{"formula": "interstitial O near the interface of amorphous Al2O3 on bixbyite In2O3(001)", "case": "0.4 Å into the amorphous Al2O3 from interface 2, bonded to 2 Al + 1 In at charge +2, bonded to 4 Al at charge -2", "xc": "HSE06", "remark": "one site in one model; a metastable level; the defect moves or rebonds away from this site; its depth differs with its charge; this method missed its lab check", "E(0/-1) − EV in bixbyite In2O3 [eV]": 2.55, "transition level below conduction band of bixbyite In2O3 (0/-1) [eV]": 0.05, "(0/-1) charge transition level above the VBM of amorphous Al2O3 [eV]": 2.17, "separation between the amorphous Al2O3 conduction-band edge and the 0/-1 trap level, EC − Et [eV]": 3.27, "E(-1/-2) − EV in bixbyite In2O3 [eV]": 2.33, "transition level below conduction band of bixbyite In2O3 (-1/-2) [eV]": 0.28}